Computed values

zinc blende BN, N-site vacancy (VN), charge 0, spin 1/2, about D2d symmetry, nucleus: B with 3 N at 1.53 to 1.60 Å, with the most spin, mean of 4 alike by HSE06 hybrid DFT (remark: in a test radical the isotropic part was over 25% off the all-electron value) => smallest-magnitude ¹¹B A-tensor principal component 99.4 MHz, intermediate-magnitude principal value of the ¹¹B hyperfine tensor 102 MHz, largest-magnitude principal value of the ¹¹B hyperfine tensor 141 MHz, core spin-polarisation contribution to the ¹¹B Fermi contact term -14.8 MHz
alpha-quartz SiO2 (space group P3221), As on Si's site next to B on Si's site, charge -1, spin 1/2, about C1 symmetry, nucleus: B with 4 O at 1.45 to 1.49 Å, part of the defect, 2.9 Å from the atom with the most spin by HSE06 hybrid DFT (remark: this charge is never the stable one; in a test radical the isotropic part was over 25% off the all-electron value) => smallest-magnitude ¹¹B A-tensor principal component -3.81 MHz, intermediate-magnitude principal value of the ¹¹B hyperfine tensor -8.66 MHz, largest-magnitude principal value of the ¹¹B hyperfine tensor -9.86 MHz, core spin-polarisation contribution to the ¹¹B Fermi contact term 0.40 MHz
wurtzite GaN, B–vacancy complex (BGa–VGa), charge -1, spin 1, about C1 symmetry, nucleus: B with 4 N at 1.60 to 1.66 Å, part of the defect, 1.6 Å from the atom with the most spin by HSE06 hybrid DFT (remark: in a test radical the isotropic part was over 25% off the all-electron value) => smallest-magnitude ¹¹B A-tensor principal component -8.70 MHz, intermediate-magnitude principal value of the ¹¹B hyperfine tensor -12.5 MHz, largest-magnitude principal value of the ¹¹B hyperfine tensor -13.3 MHz, core spin-polarisation contribution to the ¹¹B Fermi contact term 1.12 MHz
Si-I, B–Fe complex (B_Si–Fe_i), charge +1, spin 2, about Cs symmetry, nucleus: B with 4 Si at 2.10 to 2.17 Å and 1 Fe at 2.17 Å, part of the defect, 2.17 Å from the atom with the most spin by HSE06 hybrid DFT (remark: in a test radical the isotropic part was over 25% off the all-electron value) => smallest-magnitude ¹¹B A-tensor principal component -3.19 MHz, intermediate-magnitude principal value of the ¹¹B hyperfine tensor -4.66 MHz, largest-magnitude principal value of the ¹¹B hyperfine tensor -5.87 MHz, core spin-polarisation contribution to the ¹¹B Fermi contact term -1.72 MHz
4H-SiC (space group P63mc), B on Si's site next to O on C's site, 4H polytype, charge 0, spin 1/2, on the hexagonal site of C and the quasi-cubic site of Si, about Cs symmetry, nucleus: B with 3 C at 1.65 Å, part of the defect and with the most spin by HSE06 hybrid DFT (remark: in a test radical the isotropic part was over 25% off the all-electron value) => smallest-magnitude ¹¹B A-tensor principal component 16.3 MHz, intermediate-magnitude principal value of the ¹¹B hyperfine tensor 16.6 MHz, largest-magnitude principal value of the ¹¹B hyperfine tensor 69.4 MHz, core spin-polarisation contribution to the ¹¹B Fermi contact term -24.6 MHz
periclase (MgO), B atom occupying a Mg lattice site (BMg), charge 0, spin 1/2, about C3v symmetry, nucleus: B with 3 O at 1.53 Å and 3 Mg at 2.53 Å, part of the defect and with the most spin by HSE06 hybrid DFT (remark: in a test radical the isotropic part was over 25% off the all-electron value) => smallest-magnitude ¹¹B A-tensor principal component 633 MHz, intermediate-magnitude principal value of the ¹¹B hyperfine tensor 633 MHz, largest-magnitude principal value of the ¹¹B hyperfine tensor 747 MHz, core spin-polarisation contribution to the ¹¹B Fermi contact term -35.0 MHz
wurtzite AlN (space group P63mc), B on Al's site next to a vacancy of Al, charge -2, spin 1/2, about C1 symmetry, nucleus: B with 4 N at 1.59 to 1.68 Å, part of the defect, 1.59 Å from the atom with the most spin by HSE06 hybrid DFT (remark: in a test radical the isotropic part was over 25% off the all-electron value) => smallest-magnitude ¹¹B A-tensor principal component -17.8 MHz, intermediate-magnitude principal value of the ¹¹B hyperfine tensor -25.7 MHz, largest-magnitude principal value of the ¹¹B hyperfine tensor -26.6 MHz, core spin-polarisation contribution to the ¹¹B Fermi contact term 2.32 MHz
beta-Si3N4, B–C complex (BSi–CSi), charge 0, spin 1/2, about C1 symmetry, nucleus: B with 4 N at 1.56 to 1.80 Å, part of the defect, 4.08 Å from the atom with the most spin by HSE06 hybrid DFT (remark: in a test radical the isotropic part was over 25% off the all-electron value) => smallest-magnitude ¹¹B A-tensor principal component -0.32 MHz, intermediate-magnitude principal value of the ¹¹B hyperfine tensor -0.35 MHz, largest-magnitude principal value of the ¹¹B hyperfine tensor 0.58 MHz, core spin-polarisation contribution to the ¹¹B Fermi contact term -0.01 MHz
Si2N2O (space group Cmc2_1, no. 36), B atom occupying a Si lattice site (BSi), charge 0, spin 1/2, about C1 symmetry, nucleus: B with 1 O at 1.45 Å and 3 N at 1.56 to 1.70 Å, part of the defect, 1.7 Å from the atom with the most spin by HSE06 hybrid DFT (remark: in a test radical the isotropic part was over 25% off the all-electron value) => smallest-magnitude ¹¹B A-tensor principal component -8.09 MHz, intermediate-magnitude principal value of the ¹¹B hyperfine tensor -12.6 MHz, largest-magnitude principal value of the ¹¹B hyperfine tensor -13.7 MHz, core spin-polarisation contribution to the ¹¹B Fermi contact term 1.67 MHz
monoclinic HfO2, B atom occupying a Hf lattice site (BHf), charge 0, spin 1/2, about C1 symmetry, nucleus: B with 3 O at 1.37 to 1.40 Å and 1 Hf at 2.54 Å, part of the defect, 3.39 Å from the atom with the most spin by HSE06 hybrid DFT (remark: in a test radical the isotropic part was over 25% off the all-electron value) => smallest-magnitude ¹¹B A-tensor principal component -0.51 MHz, intermediate-magnitude principal value of the ¹¹B hyperfine tensor -0.61 MHz, largest-magnitude principal value of the ¹¹B hyperfine tensor 1.03 MHz, core spin-polarisation contribution to the ¹¹B Fermi contact term 0.03 MHz
α-quartz GeO2 (space group P3_121, no. 152), B atom occupying a Ge lattice site (BGe), charge 0, spin 1/2, about C1 symmetry, nucleus: B with 3 O at 1.37 to 1.38 Å, part of the defect, 2.53 Å from the atom with the most spin by HSE06 hybrid DFT (remark: in a test radical the isotropic part was over 25% off the all-electron value) => smallest-magnitude ¹¹B A-tensor principal component -1.31 MHz, intermediate-magnitude principal value of the ¹¹B hyperfine tensor -1.66 MHz, largest-magnitude principal value of the ¹¹B hyperfine tensor 2.31 MHz, core spin-polarisation contribution to the ¹¹B Fermi contact term 0.09 MHz